HSE06+D3(BJ) run on an S vacancy with added 2 H near the interface of amorphous HfO2 on monolayer MoS2, 1.5 Å into the monolayer MoS2 from interface 1 (remark: one site in one model; its depth differs with its charge; this method missed its lab check) finished: a_iso (95Mo, atom with the most spin, q = 0) = 28.7 MHz